Th4Si3Cl2 (space group P-3m1) was studied in GGA-PBEsol, where its electron-phonon resistivity at 300 K along the direction of highest conductivity equals 46.13 μΩ cm, its resistivity anisotropy ρ<sub>max</sub>/ρ<sub>min</sub> equals 96.71 and its resistivity of a square wire of width 8 nm at 300 K equals 62.6 μΩ cm.

Within GGA-PBEsol, Ca3Mg2 (space group R-3m) is found to have an electron-phonon resistivity at 300 K along the direction of highest conductivity of 18.77 μΩ cm, a resistivity anisotropy ρ<sub>max</sub>/ρ<sub>min</sub> of 1.30 and a resistivity of a square wire of width 8 nm at 300 K of 32.6 μΩ cm.

1T-tantalum carbosulfide was studied in GGA-PBEsol, where its electron-phonon resistivity at 300 K along the direction of highest conductivity equals 30.94 μΩ cm, its resistivity anisotropy ρ<sub>max</sub>/ρ<sub>min</sub> equals 16.77 and its resistivity of a square wire of width 8 nm at 300 K equals 43.3 μΩ cm.

trigonal La<sub>2</sub>ThC<sub>2</sub> (space group P-3m1) was studied in GGA-PBEsol, where its electron-phonon resistivity at 300 K along the direction of highest conductivity equals 32.86 μΩ cm, its resistivity anisotropy ρ<sub>max</sub>/ρ<sub>min</sub> equals 4.25, its ρ<sub>ph</sub>(77 K) from Ziman's resistivity formula equals 5.75 μΩ cm, its phonon-limited TCR at 300 K equals 0.39 % per K, its Drude relaxation time at 300 K equals 10.2 fs and its unscreened plasma energy ħω_p calculated with the PBEsol functional equals 3.30 eV.

Ta2MoOs (space group Fm-3m) was studied in GGA-PBEsol, where its electron-phonon resistivity at 300 K along the direction of highest conductivity equals 7.32 μΩ cm, its resistivity anisotropy ρ<sub>max</sub>/ρ<sub>min</sub> equals 1.00 and its resistivity of a square wire of width 8 nm at 300 K equals 26.7 μΩ cm.